{"formula": "Ca2TiSnSi2O10", "sg": "P-1", "case": "Sb at the Sn position, defect formation energy minimized over growth conditions", "xc": "r2SCAN with HSE06 band edges", "formation energy for E_F in the middle of the band gap [eV]": -0.72}
{"formula": "neodymium oxychloride (NdOCl)", "sg": "P4/nmm", "case": "Fe at the Nd position, defect formation energy minimized over growth conditions", "xc": "r2SCAN with HSE06 band edges", "formation energy for E_F in the middle of the band gap [eV]": 0.74}
{"formula": "K2LiGaF6", "sg": "Fm-3m", "case": "interstitial F, in the growth that favours it most", "xc": "r2SCAN with HSE06 band edges", "formation energy for E_F in the middle of the band gap [eV]": 1.34}
{"formula": "barium tungstate-II", "case": "Nb at the W position, site 4e, (x, y, z) = (0.01, 0.16, 0.42), μ limit with the lowest defect E_form", "xc": "r2SCAN with HSE06 band edges", "formation energy for E_F in the middle of the band gap [eV]": 0.42}
{"formula": "Sn2O(SO4)", "sg": "P-421c", "case": "Mn on Sn's site, site 8e at 0.01 0.16 0.13, in the growth that favours it most", "xc": "r2SCAN with HSE06 band edges", "remark": "further charges may be stable", "formation energy for E_F in the middle of the band gap [eV]": 0.69}
{"formula": "Sr5V3O12F", "sg": "P63/m", "case": "Cl on O's site, site 12i at 0.09 0.34 0.57, in the growth that favours it most", "xc": "r2SCAN with HSE06 band edges", "remark": "further charges may be stable", "formation energy for E_F in the middle of the band gap [eV]": 1.17}
{"formula": "BiVO4", "sg": "Pbcn", "case": "Si on V's site, in the growth that favours it most", "xc": "r2SCAN with HSE06 band edges", "formation energy for E_F in the middle of the band gap [eV]": 0.69}
{"formula": "gallium vanadate (GaVO4)", "sg": "Cmcm", "case": "Si at the vanadium position, defect formation energy minimized over growth conditions", "xc": "r2SCAN with HSE06 band edges", "formation energy for E_F in the middle of the band gap [eV]": 1.55}
{"formula": "SrCaSi", "sg": "Pnma", "case": "Sr self-interstitial, defect formation energy minimized over growth conditions", "xc": "r2SCAN with HSE06 band edges", "remark": "further charges may be stable", "formation energy for E_F in the middle of the band gap [eV]": 2.18}
{"formula": "Mg2InSbN4", "sg": "Pmn21", "case": "Fe on Mg's site, in equilibrium with the phases into which the crystal would decompose", "xc": "r2SCAN with HSE06 band edges", "remark": "further charges may be stable", "formation energy for E_F in the middle of the band gap [eV]": 0.21}
{"formula": "4M-yttrium fluoroselenide", "case": "O at the F position, site 2e, (x, y, z) = (0.55, 0.25, 0.04), μ limit with the lowest defect E_form", "xc": "r2SCAN with HSE06 band edges", "formation energy for E_F in the middle of the band gap [eV]": 0.04}
{"formula": "BaAl2Ge2O8 feldspar", "case": "Al on the Ge site, 8f position, fractional coordinates 0.14, 0.07, 0.89, synthesis conditions most favouring the defect", "xc": "r2SCAN with HSE06 band edges", "remark": "further charges may be stable", "formation energy for E_F in the middle of the band gap [eV]": 0.96}
{"formula": "Ba6SnNb4O18", "sg": "R-3m", "case": "Al at the Sn position, defect formation energy minimized over growth conditions", "xc": "r2SCAN with HSE06 band edges", "formation energy for E_F in the middle of the band gap [eV]": 0.37}
{"formula": "Mg3WO6", "sg": "R-3", "case": "Cl at the O position, 18f position, fractional coordinates 0.02, 0.2, 0.4, synthesis conditions most favouring the defect", "xc": "r2SCAN with HSE06 band edges", "remark": "further charges may be stable", "formation energy for E_F in the middle of the band gap [eV]": 0.53}
{"formula": "barium zincate (BaZnO2)", "sg": "P3_121", "case": "F at the O position, defect formation energy minimized over growth conditions", "xc": "r2SCAN with HSE06 band edges", "remark": "further charges may be stable", "formation energy for E_F in the middle of the band gap [eV]": 0.22}
{"formula": "monoclinic CaGe2O5", "case": "Al at the Ge position, at (0, 0, 0) on Wyckoff site 4a, growth optimized to form this defect", "xc": "r2SCAN with HSE06 band edges", "remark": "further charges may be stable", "formation energy for E_F in the middle of the band gap [eV]": 0.82}